Calculated properties

According to DFT (LDA), an antiparallel MgCl2/SnS2 heterobilayer with AbC BaC stacking (MgCl2 on top) (atomic planes listed from the bottom, A/B/C for anions, layers strained to share one in-plane unit cell) (remark: not checked against measurements) has a valence band maximum relative to the vacuum above of -6.707 eV and a conduction band minimum relative to the vacuum above of -5.267 eV.
According to DFT-PBEsol, a 5-atom Au nanocluster on β-Si3N4(10-10) whose surface holds 4.5 NH2 and 4.5 NH per nm² (adsorption only, no surface reaction) (remark: the same calculation in r2SCAN+rVV10 missed its lab check) has an energy of the heaped or upright form less the flat-lying form of 0.24 eV.
At the rev-vdW-DF2 level, an ordered monolayer of the carboxylic acid C7H5F9O2 (R-COOH → RCOO* + ½ H2, R = 1H,1H,2H,2H-perfluorohexyl) on bare Cu(100) surface (surface density 2.63 molecules per nm², 1 in each cell) (remark: this kind of calculation missed its lab check; such changes were mostly too negative) shows a change in work function on coating of 0.07 eV.
According to hybrid DFT (HSE06), interstitial O near the interface of SiO2 on the polar faces of 4H-SiC (2.2 Å into the 4H-SiC from interface 2, the C face, (000-1), of 4H-SiC against SiO2, bonded to 3 Si at charge +2, bonded to 1 C + 2 Si at charge -2) (remark: one site in one model; includes a wider rearrangement of the stack; involves a charge that breaks a bond of the interface's own; the defect moves or rebonds away from this site; its depth differs with its charge; this method missed its lab check) has a transition level above valence band of 4H-SiC (+2/+1) of 0.90 eV, a transition level below conduction band of 4H-SiC (+2/+1) of 2.23 eV, a transition level above valence band of amorphous SiO2 (+2/+1) of 3.28 eV, a transition level below conduction band of amorphous SiO2 (+2/+1) of 4.19 eV, a transition level above valence band of 4H-SiC (+1/0) of 1.67 eV and a transition level below conduction band of 4H-SiC (+1/0) of 1.47 eV.